Simulation summary

At the HSE06 level, Bi1 F15 Zr3 [P-1, no. 2] shows a theoretical electronic band gap of 6.96 eV. According to r2SCAN, Nd3 O16 P4 Tb1 [Cm, no. 8] (remark: 4f levels left out) has a theoretical electronic band gap of 6.24 eV. According to HSE06, Am3 Fr2 O6 [C2/m, no. 12] has a theoretical electronic band gap of 0.11 eV. According to HSE06, As2 Ba1 Fe1 Ni1 [I-4m2, no. 119] has a theoretical electronic band gap of 0.00 eV. At the HSE06 level, O4 Pu1 Rb4 [C2/m, no. 12] shows a theoretical electronic band gap of 0.00 eV. At the HSE06 level, Rb2Pd3PtO6 [R-3m] shows a theoretical electronic band gap of 2.70 eV. According to HSE06, LiAlSeS [Cc] has a theoretical electronic band gap of 4.17 eV. According to HSE06, Cl2 Cu1 F2 Tl2 [Cmce, no. 64] has a theoretical electronic band gap of 2.58 eV. At the r2SCAN+rVV10 level, C₁₀H₁₃BiCl₂O₂ [P-1, no. 2] shows a theoretical electronic band gap of 3.68 eV. According to HSE06, potassium cyanide [R3m, no. 160] has a theoretical electronic band gap of 6.71 eV. According to HSE06, B36 C1 Ca3 Si9 [R3m, no. 160] has a theoretical electronic band gap of 2.42 eV. According to HSE06, CrSbF10 [P21/c] has a theoretical electronic band gap of 3.13 eV. According to HSE06, potassium magnesium trichloride [P4/mbm, no. 127] has a theoretical electronic band gap of 6.00 eV. At the HSE06 level, C₈H₁₄I₂N₂ [Cmce, no. 64] shows a theoretical electronic band gap of 1.73 eV. According to HSE06, Br2 Cl6 K2 Mn3 [R-3m, no. 166] has a theoretical electronic band gap of 4.77 eV. According to HSE06, As1 Cu1 Mn1 S4 [Imma, no. 74] has a theoretical electronic band gap of 0.00 eV.